DFT results

Within HSE06 with spin–orbit coupling, CuSnSeF (P4/nmm, #129) is found to have an undoped a-axis Seebeck coefficient at 600 K of -148 uV/K, an undoped a-axis Seebeck coefficient at 900 K of -83 uV/K, an undoped thermopower at 600 K with ∇T along c of -1030 uV/K and an undoped thermopower at 900 K with ∇T along c of -760 uV/K.
Within r2SCAN with spin–orbit coupling, p-type conduction in InSe₃ (P1, #1) (remark: The undoped crystal's own electrons and holes change the coefficient by 10 μV/K or more up to 10¹⁹ per cm³ at 900 K, and the second set's often at heavier doping and lower temperature too. Those values, of which some even have their sign reversed, hang on the gap, and on giving electrons and holes the same relaxation time. r2SCAN usually makes a gap too narrow. HSE06 gives these bands a gap of 1.40 eV) is found to have an absolute Seebeck coefficient S(T = 900 K) at doping level N = 1e+18 cm⁻³ of -40 uV/K, an absolute Seebeck coefficient S(T = 900 K) at doping level N = 1e+19 cm⁻³ of 510 uV/K, an absolute Seebeck coefficient S(T = 900 K) at doping level N = 1e+20 cm⁻³ of 348 uV/K and an absolute Seebeck coefficient S(T = 900 K) at doping level N = 1e+21 cm⁻³ of 158 uV/K.
RhPd₄Zn₅ (P4/mmm, #123) was studied in r²SCAN, where its energy below which phonons contribute half of the electrical resistivity at 77 K equals 11 meV.
Within r²SCAN, Au3NbTe4 (P-43m) (remark: signs depend on the cell's orientation) is found to have a d14 coefficient for second-harmonic generation of 14.2 pm/V.